Crystal, Case, Functional, Remark, Result
amorphous InGaO_x (In/Ga = 1/1), "O atom (bonded to 1 In and 2 Ga; 3.30 Å from the defect) at an O vacancy (charge +2; the missing O was bonded to 2 In and 1 Ga; nearest metals In at 2.1 Å, In at 2.7 Å, Ga at 3.0 Å, Ga at 3.0 Å and Ga at 3.2 Å)", DFT-r2SCAN, "not checked against measurements; a learned potential made the glass; includes a lasting rearrangement of the glass; without the cell's charged background, about 0.2 eV higher per unit of positive charge; with the core hole its sign may differ", initial-state contribution to the O 1s binding energy shift from the average over O atoms in the defect-free film 0.28 eV; initial-state chemical shift of the O 1s XPS binding energy from the same atom's defect-free value 0.21 eV
amorphous GaZnO_x (Ga/Zn = 1/1), "O atom (bonded to 1 Ga and 3 Zn; 2.77 Å from the defect) at interstitial H (charge -1; as H on metal; nearest metals Zn at 1.7 Å, Zn at 1.8 Å, Zn at 2.3 Å, Zn at 2.4 Å and Zn at 2.7 Å)", DFT-r2SCAN, "not checked against measurements; a learned potential made the glass; usually not the lowest form at this charge; includes a lasting rearrangement of the glass; without the cell's charged background, about 0.2 eV higher per unit of positive charge; with the core hole its sign may differ", initial-state contribution to the O 1s binding energy shift from the average over O atoms in the defect-free film 0.49 eV; initial-state chemical shift of the O 1s XPS binding energy from the same atom's defect-free value -0.43 eV
amorphous GaZnO_x (Ga/Zn = 1/5), "O atom (bonded to 4 Zn; 2.59 Å from the defect) at an O vacancy holding one H (charge -1; as H on metal; the missing O was bonded to 2 Ga and 1 Zn; nearest metals Ga at 1.4 Å, Ga at 1.6 Å, Zn at 1.7 Å, Zn at 3.2 Å and Zn at 3.3 Å)", DFT-r2SCAN, "not checked against measurements; a learned potential made the glass; it may ionize in a larger cell; metals trap two of the electrons, and in HSE06 such forms are almost never as stable as charge +1; without the cell's charged background, about 0.2 eV higher per unit of positive charge; with the core hole its sign may differ", initial-state contribution to the O 1s binding energy shift from the average over O atoms in the defect-free film -0.02 eV; initial-state chemical shift of the O 1s XPS binding energy from the same atom's defect-free value -0.12 eV
In2O3 in the amorphous phase, "O atom (neighbours In at 2.12 Å (which has 6 O), In at 2.15 Å (6 O), In at 2.21 Å (6 O)), defect-free, melt-quenched sample 5", DFT-r2SCAN, not checked against measurements; a learned potential made the glass, initial-state contribution to the O 1s binding energy shift from the average over O atoms in the defect-free film 0.03 eV
amorphous GaZnO_x (Ga/Zn = 1/2), "O atom (bonded to 1 Ga and 2 Zn; to 1 Ga and 3 Zn without the defect; 3.20 Å from the defect) at interstitial H (charge +1; as a hydroxyl; nearest metals Ga at 2.4 Å, Zn at 2.5 Å, Zn at 2.5 Å, Zn at 2.7 Å and Zn at 2.7 Å)", DFT-r2SCAN, "not checked against measurements; a learned potential made the glass; includes a lasting rearrangement of the glass; without the cell's charged background, about 0.2 eV higher per unit of positive charge; with the core hole its sign may differ", initial-state contribution to the O 1s binding energy shift from the average over O atoms in the defect-free film -0.50 eV; initial-state chemical shift of the O 1s XPS binding energy from the same atom's defect-free value -0.38 eV
"In-Ga-Zn oxide (amorphous, 2:1:2 metal atomic ratio)", "O atom (bonded to 3 In and 1 Zn; 2.99 Å from the defect) at interstitial H (charge -1; as a hydroxyl; nearest metals Zn at 2.4 Å, In at 2.5 Å, Zn at 2.7 Å, In at 2.9 Å and In at 3.0 Å)", DFT-r2SCAN, "not checked against measurements; a learned potential made the glass; it may ionize in a larger cell; metals trap two of the electrons, and in HSE06 such forms are almost never as stable as charge +1; without the cell's charged background, about 0.2 eV higher per unit of positive charge; with the core hole its sign may differ", initial-state contribution to the O 1s binding energy shift from the average over O atoms in the defect-free film 0.07 eV; initial-state chemical shift of the O 1s XPS binding energy from the same atom's defect-free value -0.10 eV
amorphous InZnO_x (In/Zn = 1/3), "O atom (bonded to 1 In and 3 Zn; 3.37 Å from the defect) at interstitial H (charge -1; as a hydroxyl; nearest metals Zn at 2.4 Å, Zn at 2.4 Å, Zn at 2.7 Å, Zn at 2.8 Å and Zn at 2.9 Å)", DFT-r2SCAN, "not checked against measurements; a learned potential made the glass; it may ionize in a larger cell; metals trap two of the electrons, and in HSE06 such forms are almost never as stable as charge +1; includes a lasting rearrangement of the glass; without the cell's charged background, about 0.2 eV higher per unit of positive charge; with the core hole its sign may differ", initial-state contribution to the O 1s binding energy shift from the average over O atoms in the defect-free film 0.16 eV; initial-state chemical shift of the O 1s XPS binding energy from the same atom's defect-free value -0.05 eV
"In-Ga-Zn oxide (amorphous, 4:1:1 metal atomic ratio)", "O atom (bonded to 3 In; 2.78 Å from the defect) at interstitial H (charge -1; as a hydroxyl; nearest metals In at 2.6 Å, In at 2.6 Å, In at 2.7 Å, Ga at 3.1 Å and In at 3.1 Å)", DFT-r2SCAN, "not checked against measurements; a learned potential made the glass; metals trap two of the electrons, and in HSE06 such forms are almost never as stable as charge +1; includes a lasting rearrangement of the glass; without the cell's charged background, about 0.2 eV higher per unit of positive charge; with the core hole its sign may differ", initial-state contribution to the O 1s binding energy shift from the average over O atoms in the defect-free film -0.32 eV; initial-state chemical shift of the O 1s XPS binding energy from the same atom's defect-free value -0.06 eV